Calculated properties

| crystal | system | functional | remark | ¹⁴N quadrupole coupling constant e²qQ/h [MHz] | N↑ − N↓ in the atom's Voronoi cell [electrons] |
|---|---|---|---|---|---|
| β-Si₃N₄ | phosphorus–vacancy defect pair (P_Si–V_N), charge -3, spin 1/2, on the N site with 3 Si at a mean 1.74 Å, about Cs symmetry, nucleus: N with 2 Si at 1.62 to 1.63 Å, 2.51 Å from the atom with the most spin, mean of 2 alike | r²SCAN on HSE06 geometries | its atoms moved far from the named sites | 0.94 | 0.044 |